Calculated properties

Formula & Space group & Method & Remark & Mixing enthalpy with respect to I4/mcm NaAlPo$_{2}$ and I4/mcm NaAlTe$_{2}$ [meV per atom] \\
\hline
NaAlPoTe & Ima2, orthorhombic & DFT-HSE06 & doubtful: it includes the strain energy of another functional's geometry & 2.732 \\